Calculated properties

| crystal | symmetry | system | functional | remark | net spin magnetic moment per cell [μ_B] | max. atomic spin moment ms [μ_B] |
|---|---|---|---|---|---|---|
| yttrium(III) nitride (YN) | P6_3/mmc | O substituting for N (O_N), 1 in 24 | PBEsol | doubtful | 0.287 | 0.004 |